Computed values

| Crystal | Space group | Case | Functional | Result |
|---|---|---|---|---|
| Sr2NiSi3 | Pmm2 | - | HSE06 | density of states within about 0.4 eV of the Fermi level 0.275 states/eV per atom |
| Pt6ZnSb | Fm-3m | neutral Pt vacancy, 32-atom cell | HSE06 | density of states within about 0.4 eV of the Fermi level 0.399 states/eV per atom |
| ReMoAu10 | Imm2 | - | PBEsol | density of states within about 0.4 eV of the Fermi level 0.692 states/eV per atom; spin polarisation near the Fermi level 5.93 %; highest zone-centre vibration of the computed cell 182.3 cm⁻¹; largest spin moment on one atom 0.826 μB; energy of mixing from MoAu5 and ReAu5 in the P-62m structure -0.890 meV/atom |
| ZrTi3N | #221 | neutral Ti on the Zr site (Ti_Zr), supercell size: 35 atoms | r2SCAN | density of states within about 0.4 eV of the Fermi level 0.933 states/eV per atom |
| ordered Ta0.5Nb0.5N | #189 | neutral vacant Ta site (Va_Ta) (site 2 of 2), supercell size: 36 atoms | PBEsol | density of states within about 0.4 eV of the Fermi level 0.218 states/eV per atom |
| Tl3In5Te4 | P3m1 | - | r2SCAN | density of states within about 0.4 eV of the Fermi level 0.165 states/eV per atom; energy of mixing from In2Te and Tl2Te in the P-3m1 structure 6.780 meV/atom |
| Ni5AlAs | P4/mmm | neutral Ni vacancy (10-fold site), 28-atom cell | PBEsol | density of states within about 0.4 eV of the Fermi level 0.427 states/eV per atom |
| Y5Hf3As8 | R-3m | Sb substituting for As (next to 3 Hf and 3 Y), 1 in 16 | r2SCAN | density of states within about 0.4 eV of the Fermi level 0.307 states/eV per atom |
| Pt7Ag5 | #10 | neutral Pt on the Ag site (Pt_Ag) (next to 8 Ag and 4 Pt), supercell size: 24 atoms | r2SCAN | density of states within about 0.4 eV of the Fermi level 0.854 states/eV per atom |
| La3Ga4Cl | I4/mcm | In substituting for Ga, 1 in 16 | TM | density of states within about 0.4 eV of the Fermi level 0.398 states/eV per atom |
| ScAl2Si | #119 | neutral vacant Sc site (Va_Sc), supercell size: 36 atoms | PBEsol | density of states within about 0.4 eV of the Fermi level 0.372 states/eV per atom |
| Sc6ZnAl5 | #65 | neutral vacant Sc site (Va_Sc) (14-fold site), supercell size: 36 atoms | r2SCAN | density of states within about 0.4 eV of the Fermi level 0.499 states/eV per atom |
| Ta2Nb | #139 | neutral vacant Nb site (Va_Nb), supercell size: 27 atoms | r2SCAN | density of states within about 0.4 eV of the Fermi level 1.266 states/eV per atom |
| ordered Ta0.5Nb0.5NiAl2 | #8 | substitutional Zr impurity at the Ta site (Zr_Ta), site fraction 1/4 | r2SCAN | density of states within about 0.4 eV of the Fermi level 0.609 states/eV per atom |
| LuIr3B2 | P6/mmm | neutral Lu vacancy, 36-atom cell | MS-PBEl | density of states within about 0.4 eV of the Fermi level 0.351 states/eV per atom |
| TaPt2S3Se3 | P3m1 | - | MS-B86bl | density of states within about 0.4 eV of the Fermi level 0.218 states/eV per atom |